Relaxed structures from a DFT study of P on N's site at the threading screw (c-type) dislocation in AlN (P63mc)

They can include metastable forms and reference structures, such as a clean host or a free molecule. Learned potentials proposed many of the starting structures, and made any amorphous part.

The defect in the dipole's cell (Al336N335P), relaxed in r2SCAN:
672
Lattice="17.0646 -18.8737 2.4891 20.2065 18.8737 -2.4891 0 0 9.9566" pbc="T T T"
N 26.644 11.665 -1.416
N 15.853 14.342 -1.369
N 17.376 11.68 -1.344
N 20.457 11.694 -1.212
N 23.553 11.686 -1.237
N 18.912 14.41 -1.126
N 22.012 14.4 -1.065
Al 14.229 9.895 -1.021
Al 26.672 9.862 -0.867
Al 15.795 7.228 -0.817
Al 17.348 9.892 -0.768
Al 15.8 12.557 -0.848
N 20.467 17.11 -0.832
Al 25.115 7.175 -0.724
Al 20.449 9.891 -0.652
Al 23.561 9.881 -0.685
Al 25.121 12.569 -0.678
Al 18.892 7.196 -0.636
Al 22 7.192 -0.602
Al 18.898 12.592 -0.639
Al 22.009 12.582 -0.583
Al 17.343 15.289 -0.557
Al 17.336 4.508 -0.54
Al 23.553 4.495 -0.476
Al 20.438 4.501 -0.439
Al 20.459 15.281 -0.417
Al 18.885 1.81 -0.206
Al 21.984 1.806 -0.18
Al 25.092 1.799 -0.232
N 31.332 1.911 -0.243
N 4.926 4.513 -0.12
Al 1.823 0.885 0.061
Al 4.911 0.882 0.074
Al 35.995 0.886 0.091
N 7.986 4.622 0.091
Al 14.111 -0.925 0.208
Al 23.538 -0.88 0.175
Al 7.947 0.925 0.243
Al 32.816 0.962 0.166
N 9.336 2.08 0.171
N 32.835 4.515 0.161
Al 26.668 -0.918 0.364
N 9.598 7.216 0.404
Al 15.761 -3.584 0.502
Al 6.462 3.598 0.471
N 11.065 -4.515 0.601
Al 25.078 -3.587 0.577
N 11.158 4.513 0.59
N 11.151 9.898 0.551
N 29.794 -4.506 0.69
Al 11.062 1.496 0.674
N 29.694 4.455 0.692
Al 12.661 -3.538 0.827
Al 31.33 3.485 0.838
Al 7.981 6.354 0.806
N 12.706 7.211 0.764
Al 26.62 -6.302 0.912
Al 9.45 3.776 0.88
N 28.185 7.169 0.894
N 14.256 9.899 0.88
Al 28.152 -3.647 0.977
N 12.867 1.966 1.042
N 26.634 9.863 1.033
N 7.979 -4.499 1.053
N 31.521 -1.923 1.097
Al 29.816 -1.212 1.086
N 14.274 4.559 1.106
N 15.811 7.214 1.084
N 17.361 9.898 1.132
N 15.818 12.585 1.052
Al 11.127 -6.3 1.178
N 9.564 -1.746 1.218
N 26.588 4.497 1.177
Al 11.115 6.311 1.17
N 25.072 7.185 1.172
N 20.447 9.895 1.249
N 23.539 9.892 1.216
N 25.094 12.587 1.225
Al 9.57 -9.012 1.319
Al 29.739 -6.296 1.278
N 4.906 -4.485 1.339
Al 29.78 6.244 1.275
N 18.894 7.184 1.265
N 21.985 7.184 1.299
Al 12.669 9.004 1.321
N 18.908 12.608 1.262
N 22.001 12.6 1.318
N 17.362 15.313 1.342
N 17.334 4.476 1.359
N 23.521 4.476 1.425
Al 9.565 -3.629 1.508
N 6.437 -1.782 1.519
N 28.008 1.794 1.51
N 20.427 4.475 1.462
Al 28.222 8.961 1.472
Al 14.227 11.688 1.465
N 20.46 15.304 1.482
Al 8.017 -6.315 1.55
Al 31.34 -3.673 1.586
N 34.431 -1.733 1.562
N 15.755 1.749 1.595
Al 12.697 3.684 1.564
Al 14.23 6.348 1.582
Al 15.785 9.009 1.623
N 3.361 -1.774 1.65
N 18.861 1.77 1.695
N 21.955 1.77 1.722
N 25.005 1.769 1.665
Al 28.155 3.635 1.674
Al 26.648 6.3 1.668
Al 25.1 8.979 1.73
Al 26.654 11.639 1.666
Al 17.345 11.685 1.738
Al 15.793 14.365 1.714
Al 17.327 6.299 1.824
Al 18.89 8.99 1.804
Al 21.996 8.99 1.843
Al 23.554 11.68 1.841
Al 6.472 -3.618 1.909
Al 15.761 3.608 1.928
Al 20.435 6.295 1.932
Al 23.542 6.295 1.889
Al 20.447 11.689 1.864
Al 18.893 14.388 1.95
N 17.294 -0.931 2.008
N 20.419 -0.923 2.012
N 1.821 0.925 1.961
N 4.916 0.928 1.98
N 35.984 0.938 1.985
Al 25.084 3.611 2.024
Al 22.006 14.378 2.012
Al 3.363 -3.604 2.061
N 14.086 -0.978 2.128
N 23.541 -0.928 2.075
N 7.953 0.936 2.107
N 32.794 1.022 2.092
Al 18.869 3.603 2.097
Al 21.976 3.603 2.126
N 26.676 -0.965 2.244
Al 7.889 -0.892 2.216
Al 32.859 -0.871 2.183
Al 10.675 -0.728 2.198
Al 14.122 0.946 2.199
Al 20.456 17.07 2.247
N 18.885 -14.368 2.308
N 18.865 -3.61 2.277
N 21.981 -3.61 2.306
Al 1.812 -0.908 2.35
Al 4.902 -0.914 2.322
Al 35.979 -0.9 2.332
Al 29.311 0.677 2.253
N 15.766 -14.362 2.385
N 15.745 -3.621 2.398
Al 17.299 0.91 2.355
Al 20.406 0.911 2.402
Al 23.488 0.915 2.424
Al 26.496 0.905 2.356
N 10.973 0.989 2.431
N 6.481 3.623 2.377
N 17.324 -11.682 2.497
N 20.434 -11.672 2.476
N 18.876 -8.985 2.518
N 17.315 -6.299 2.497
N 20.427 -6.291 2.452
N 25.093 -3.618 2.474
N 23.528 -11.637 2.603
N 15.766 -9.003 2.625
N 21.983 -8.97 2.559
N 23.542 -6.293 2.559
N 14.204 -11.677 2.671
N 25.1 -8.982 2.744
N 14.203 -6.346 2.691
N 12.633 -3.689 2.732
Al 15.732 -1.771 2.739
Al 18.859 -1.781 2.686
Al 21.972 -1.782 2.717
Al 3.37 1.784 2.654
Al 34.432 1.798 2.713
N 9.555 3.698 2.739
N 8.027 6.331 2.706
Al 17.333 -15.288 2.841
Al 20.433 -15.292 2.836
N 26.648 -6.312 2.809
Al 25.086 -1.783 2.845
Al 6.445 1.785 2.763
N 31.292 3.666 2.756
N 12.636 -9.004 2.878
Al 20.42 -4.476 2.933
N 28.179 -3.659 2.879
Al 14.227 -15.282 2.983
Al 18.883 -12.593 3.017
N 11.066 -11.696 2.982
Al 17.32 -4.48 2.977
Al 23.52 -4.478 3.035
N 29.782 -1.148 2.981
Al 9.496 1.85 3.037
Al 4.917 4.489 2.955
Al 15.781 -12.591 3.11
Al 21.976 -12.582 3.072
Al 17.335 -9.897 3.136
Al 20.428 -9.883 3.106
Al 18.878 -7.183 3.077
Al 21.971 -7.173 3.112
N 11.08 -6.315 3.079
N 11.156 6.285 3.071
Al 23.515 -9.863 3.227
N 9.53 -9.005 3.217
Al 15.787 -7.209 3.193
N 29.772 -6.292 3.176
Al 14.237 -4.547 3.18
Al 7.981 4.526 3.223
Al 32.898 4.526 3.198
N 29.732 6.281 3.178
N 12.703 8.982 3.223
Al 12.672 -12.592 3.349
Al 14.229 -9.896 3.313
Al 25.068 -7.188 3.294
Al 26.594 -4.514 3.308
Al 12.723 -1.967 3.322
Al 28.187 -1.861 3.326
Al 31.358 1.926 3.297
N 9.424 -3.734 3.378
N 28.189 8.971 3.374
N 14.256 11.682 3.366
Al 26.63 -9.87 3.481
Al 12.675 -7.215 3.474
N 7.957 -6.342 3.451
N 31.352 -3.619 3.468
N 12.665 3.525 3.462
N 28.054 3.727 3.542
N 14.244 6.278 3.477
Al 9.564 7.2 3.475
N 15.803 8.984 3.522
Al 11.118 -9.916 3.616
Al 28.18 -7.185 3.598
N 26.598 6.325 3.571
N 25.076 8.989 3.632
Al 11.117 9.894 3.631
N 17.363 11.684 3.637
N 26.634 11.657 3.568
N 15.825 14.372 3.612
Al 11.098 -4.527 3.666
Al 11.072 4.503 3.688
N 17.341 6.273 3.723
N 18.9 8.98 3.704
N 21.991 8.986 3.745
N 23.547 11.695 3.742
Al 9.565 -7.225 3.836
Al 29.733 -4.508 3.754
N 6.433 -3.583 3.819
N 10.963 -1.378 3.799
N 15.778 3.565 3.818
Al 29.744 4.493 3.75
N 20.435 6.277 3.831
N 23.524 6.281 3.791
N 20.453 11.695 3.766
N 29.598 1.365 3.877
N 25.056 3.586 3.932
Al 12.659 7.199 3.854
N 18.908 14.405 3.852
N 22.011 14.403 3.914
N 3.346 -3.576 3.962
N 18.874 3.575 3.996
N 21.968 3.576 4.026
Al 28.218 7.183 3.964
Al 14.222 9.891 3.958
Al 31.218 -1.822 4.111
N 7.911 -0.872 4.064
N 32.848 -0.84 4.082
N 14.113 0.865 4.113
Al 26.662 9.864 4.116
Al 15.787 12.572 4.123
N 20.47 17.106 4.147
Al 7.968 -4.606 4.168
Al 9.289 -2.065 4.2
N 1.809 -0.878 4.249
N 4.891 -0.879 4.222
N 35.976 -0.871 4.228
N 17.295 0.877 4.247
N 26.515 0.871 4.223
Al 14.19 4.492 4.159
Al 15.77 7.198 4.161
Al 17.335 9.888 4.209
N 20.407 0.882 4.301
N 23.492 0.881 4.322
Al 12.443 1.766 4.271
Al 27.945 2.024 4.337
Al 26.602 4.589 4.296
Al 18.877 7.193 4.341
Al 25.086 7.214 4.259
Al 20.441 9.892 4.327
Al 23.549 9.894 4.296
Al 18.894 12.589 4.34
Al 25.118 12.574 4.301
Al 4.904 -4.51 4.417
Al 17.303 4.498 4.435
Al 21.985 7.198 4.377
Al 22.005 12.587 4.397
Al 17.34 15.282 4.422
Al 20.419 4.502 4.538
Al 23.523 4.509 4.501
N 15.797 -1.826 4.635
N 18.881 -1.81 4.584
N 21.986 -1.81 4.615
Al 34.382 -1.794 4.617
N 3.405 1.814 4.553
Al 15.693 1.804 4.613
N 34.514 1.855 4.597
Al 20.457 15.279 4.562
N 17.33 -15.252 4.741
N 20.44 -15.259 4.737
Al 3.356 -1.81 4.735
Al 6.439 -1.814 4.656
N 25.111 -1.81 4.741
N 6.535 1.811 4.665
N 20.434 -4.495 4.834
Al 18.844 1.811 4.765
Al 21.951 1.816 4.807
Al 25.033 1.83 4.769
N 14.215 -15.23 4.876
N 18.887 -12.572 4.917
N 17.326 -4.507 4.877
N 23.551 -4.494 4.937
N 9.716 1.858 4.896
N 4.954 4.505 4.858
N 15.771 -12.564 5.009
N 21.994 -12.565 4.973
N 17.333 -9.891 5.036
N 20.439 -9.878 5.007
N 18.883 -7.191 4.977
N 21.992 -7.181 5.013
Al 1.846 0.887 5.039
Al 36.037 0.895 5.049
Al 17.338 -17.083 5.142
N 23.544 -9.867 5.127
N 15.787 -7.229 5.092
N 14.262 -4.621 5.076
Al 17.335 -0.882 5.08
Al 20.425 -0.881 5.089
Al 23.522 -0.878 5.142
Al 4.952 0.88 5.064
N 31.627 2.098 5.138
N 8.067 4.521 5.113
N 32.94 4.633 5.091
N 12.653 -12.539 5.239
N 14.211 -9.879 5.212
N 25.102 -7.193 5.193
N 26.651 -4.514 5.205
N 12.908 -2.083 5.156
N 28.24 -1.804 5.246
Al 14.296 -0.929 5.234
Al 8.143 0.92 5.172
Al 33.03 0.945 5.184
Al 26.604 -0.841 5.32
Al 18.887 -14.39 5.387
N 26.664 -9.88 5.38
N 12.646 -7.216 5.377
Al 18.879 -3.577 5.356
Al 21.977 -3.575 5.387
N 9.613 7.207 5.373
Al 15.788 -14.386 5.466
N 11.088 -9.902 5.518
N 28.217 -7.195 5.499
Al 20.429 -6.274 5.531
Al 15.783 -3.599 5.464
Al 6.488 3.582 5.466
N 11.155 9.902 5.53
Al 17.34 -11.693 5.576
Al 20.433 -11.684 5.554
Al 18.884 -8.984 5.596
Al 21.976 -8.971 5.639
Al 17.336 -6.288 5.571
Al 23.529 -6.274 5.638
N 11.086 -4.516 5.565
N 29.772 -4.514 5.65
Al 25.074 -3.569 5.561
N 11.18 4.509 5.581
N 29.733 4.48 5.64
Al 14.236 -11.68 5.742
Al 23.517 -11.665 5.691
Al 15.795 -9.006 5.705
N 9.535 -7.215 5.737
Al 11.18 -1.506 5.652
Al 29.945 1.498 5.663
Al 25.078 -8.98 5.824
Al 14.263 -6.357 5.784
Al 9.586 3.53 5.802
Al 31.472 3.793 5.85
Al 8.023 6.3 5.777
N 12.703 7.203 5.751
Al 26.623 -6.291 5.888
Al 12.793 -3.781 5.863
Al 28.158 -3.616 5.922
N 28.188 7.181 5.867
N 14.254 9.902 5.857
Al 12.675 -9.008 5.956
N 9.374 -1.971 6.013
N 14.262 4.492 6.041
N 26.645 9.884 6.016
N 15.815 12.595 6.022
Al 11.123 -11.698 6.067
Al 11.126 -6.316 6.143
N 7.966 -4.563 6.073
N 31.299 -1.855 6.064
N 15.803 7.199 6.056
N 17.356 9.896 6.107
N 12.677 1.739 6.21
N 28.146 1.848 6.198
N 26.625 4.504 6.201
Al 11.114 6.292 6.16
N 18.894 7.186 6.242
N 25.083 7.189 6.16
N 20.449 9.896 6.228
N 23.544 9.895 6.197
N 18.909 12.607 6.241
N 25.105 12.598 6.201
Al 9.572 -9.009 6.295
Al 29.729 -6.29 6.259
N 4.903 -4.477 6.318
Al 29.681 -1.085 6.293
N 17.335 4.482 6.337
Al 29.778 6.265 6.254
N 21.989 7.185 6.278
Al 12.671 8.999 6.301
N 22.006 12.601 6.297
N 17.369 15.318 6.327
N 20.434 4.477 6.439
N 23.532 4.474 6.402
Al 14.227 11.694 6.441
Al 9.543 -3.691 6.535
Al 31.293 -3.638 6.512
N 34.418 -1.763 6.516
N 15.806 1.779 6.517
Al 12.677 3.62 6.495
Al 14.225 6.307 6.535
Al 28.228 8.972 6.452
N 20.468 15.304 6.461
Al 8.01 -6.353 6.553
N 3.375 -1.77 6.636
N 6.484 -1.752 6.552
Al 15.78 9.001 6.596
Al 26.676 11.672 6.645
N 18.881 1.775 6.666
N 21.984 1.774 6.705
N 25.105 1.763 6.665
Al 28.202 3.611 6.666
Al 26.664 6.31 6.669
Al 25.11 8.989 6.713
Al 17.344 11.685 6.714
Al 15.802 14.362 6.694
Al 17.328 6.302 6.802
Al 18.89 8.992 6.781
Al 22 8.992 6.822
Al 20.45 11.689 6.843
Al 23.564 11.686 6.819
Al 6.477 -3.611 6.889
N 1.855 0.926 6.938
N 36.053 0.938 6.949
Al 15.769 3.613 6.905
Al 20.438 6.297 6.91
Al 23.549 6.296 6.869
Al 18.9 14.387 6.93
N 17.371 -17.05 7.037
Al 3.366 -3.601 7.044
N 17.333 -0.928 6.987
N 20.429 -0.921 6.99
N 23.523 -0.925 7.04
N 4.963 0.93 6.958
N 33.089 0.946 7.031
Al 25.099 3.611 7.008
Al 22.017 14.38 6.99
N 14.291 -0.942 7.099
Al 32.879 -0.877 7.141
N 30.378 0.508 7.14
N 8.166 0.976 7.092
Al 18.877 3.606 7.072
Al 21.986 3.605 7.11
Al 8.116 -0.95 7.161
N 26.588 -0.908 7.201
Al 11.574 0.709 7.187
Al 14.356 0.885 7.21
Al 20.477 17.073 7.222
N 18.903 -14.367 7.287
N 18.877 -3.61 7.257
N 21.986 -3.607 7.287
Al 1.822 -0.907 7.328
Al 4.938 -0.911 7.305
Al 35.978 -0.9 7.295
Al 17.34 0.913 7.329
N 15.795 -14.353 7.365
N 20.434 -6.294 7.432
N 15.767 -3.623 7.37
N 11.266 -1.007 7.417
Al 20.43 0.914 7.379
Al 23.542 0.916 7.394
Al 26.709 0.972 7.359
N 6.505 3.62 7.362
N 17.338 -11.677 7.476
N 20.448 -11.676 7.455
N 18.884 -8.986 7.497
N 21.993 -8.979 7.539
N 17.325 -6.301 7.473
N 23.547 -6.292 7.538
N 25.096 -3.599 7.459
N 23.555 -11.667 7.587
N 14.232 -11.639 7.643
N 15.777 -8.991 7.605
Al 3.4 1.784 7.629
N 25.107 -8.985 7.722
N 14.219 -6.332 7.685
N 12.689 -3.704 7.722
Al 18.879 -1.78 7.67
Al 21.972 -1.777 7.698
Al 6.519 1.769 7.698
Al 34.543 1.793 7.739
N 9.614 3.684 7.707
N 31.342 3.672 7.686
N 8.041 6.344 7.668
Al 17.353 -15.287 7.822
Al 20.452 -15.292 7.814
N 26.654 -6.303 7.785
N 28.197 -3.633 7.804
Al 15.801 -1.787 7.761
Al 25.049 -1.755 7.826
N 12.642 -8.992 7.858
Al 20.427 -4.478 7.913
Al 31.579 1.816 7.888
Al 4.93 4.483 7.937
Al 14.258 -15.267 7.953
Al 18.894 -12.592 7.996
N 11.084 -11.682 7.973
N 11.084 -6.29 8.045
Al 17.332 -4.486 7.953
Al 23.525 -4.476 8.013
Al 12.748 -1.859 8.028
Al 15.794 -12.581 8.084
Al 21.99 -12.59 8.054
Al 17.342 -9.893 8.116
Al 20.435 -9.886 8.086
Al 18.884 -7.185 8.055
Al 21.979 -7.177 8.09
N 11.161 6.309 8.061
Al 23.529 -9.879 8.205
N 9.535 -8.986 8.196
Al 15.798 -7.202 8.181
N 29.773 -6.262 8.162
Al 14.264 -4.53 8.208
Al 27.996 -1.845 8.204
Al 8.01 4.542 8.152
Al 32.913 4.5 8.226
N 29.732 6.219 8.157
N 12.709 8.996 8.2
Al 12.72 -12.527 8.34
Al 14.242 -9.874 8.295
Al 25.074 -7.188 8.271
Al 26.607 -4.505 8.277
Al 9.526 1.961 8.295
N 14.267 11.681 8.34
Al 12.678 -7.203 8.449
N 7.996 -6.284 8.448
N 31.35 -3.563 8.423
N 9.575 -3.533 8.433
N 12.819 3.727 8.364
N 14.286 6.334 8.437
N 28.194 8.949 8.353
Al 26.635 -9.878 8.458
Al 9.567 7.207 8.458
N 15.817 9.001 8.497
Al 11.121 -9.9 8.598
Al 28.185 -7.177 8.578
P 29.676 -0.184 8.569
N 28.192 3.418 8.575
Al 11.145 4.52 8.648
N 26.643 6.243 8.562
N 25.093 8.967 8.61
Al 11.119 9.897 8.608
Al 11.168 -4.51 8.664
Al 29.734 -4.468 8.745
N 17.355 6.282 8.705
N 18.909 8.98 8.682
N 21.999 8.981 8.723
Al 9.581 -7.205 8.827
N 6.462 -3.568 8.78
N 11.284 1.367 8.781
N 15.811 3.578 8.815
Al 29.807 4.409 8.752
N 20.447 6.275 8.81
N 23.539 6.268 8.767
Al 12.677 7.215 8.82
N 3.363 -3.575 8.943
N 25.078 3.554 8.899
N 32.964 -0.825 9.023
N 18.896 3.575 8.972
N 21.988 3.572 9.008
Al 28.233 7.154 8.953
Al 8.048 -4.498 9.127
N 8.125 -0.868 9.076
N 14.337 0.866 9.057
Al 31.506 -1.867 9.237
Al 9.787 -1.773 9.234
N 1.83 -0.879 9.226
N 4.945 -0.878 9.198
N 36.007 -0.866 9.196
N 17.355 0.877 9.228
Al 12.956 2.058 9.187
Al 14.273 4.599 9.159
N 26.626 0.84 9.272
N 20.435 0.878 9.277
N 23.529 0.867 9.287
Al 26.685 4.453 9.251
Al 4.933 -4.498 9.393
N 3.373 1.815 9.527
Al 6.543 -1.807 9.572
N 18.864 -1.808 9.57
N 21.991 -1.808 9.6
Al 34.439 -1.781 9.613
Al 28.265 1.654 9.602
N 6.452 1.827 9.594
N 34.438 1.825 9.64
N 17.346 -15.252 9.723
N 20.455 -15.258 9.714
Al 3.389 -1.808 9.705
N 15.723 -1.811 9.663
N 25.122 -1.819 9.733
Al 15.804 1.81 9.655
N 20.427 -4.493 9.813
N 14.237 -15.242 9.859
N 18.889 -12.568 9.896
N 17.304 -4.499 9.855
N 23.548 -4.498 9.913
N 12.543 -1.863 9.886
N 15.775 -12.56 9.984
N 21.999 -12.569 9.954
N 17.326 -9.881 10.016
N 20.437 -9.877 9.986
N 18.874 -7.186 9.956
N 21.988 -7.181 9.99
Al 17.375 -17.085 10.124
N 23.544 -9.867 10.102
N 15.762 -7.2 10.078
N 14.185 -4.523 10.098
N 28.235 -1.945 10.093
Al 17.304 -0.881 10.07
Al 20.422 -0.883 10.069
N 12.666 -12.559 10.238
N 14.207 -9.878 10.194
N 25.1 -7.197 10.17
N 26.657 -4.535 10.177
N 12.631 -7.21 10.347
Al 18.868 -3.577 10.334
Al 15.799 -14.379 10.441
Al 18.898 -14.388 10.365
N 26.665 -9.876 10.359
Al 21.976 -3.577 10.364
Al 20.435 -11.683 10.533
N 11.084 -9.913 10.496
N 28.221 -7.193 10.477
Al 20.425 -6.273 10.509
Al 17.34 -11.687 10.554
Al 18.881 -8.98 10.575
Al 21.976 -8.971 10.615
Al 17.325 -6.28 10.554
Al 23.526 -6.277 10.616
Al 14.241 -11.68 10.731
Al 23.524 -11.664 10.66
Al 15.784 -8.99 10.685
N 9.538 -7.213 10.724
Al 25.076 -8.981 10.8
Al 14.222 -6.304 10.756
Al 12.669 -9.004 10.935
Al 11.117 -11.717 11.042
N 17.337 -17.056 12.024
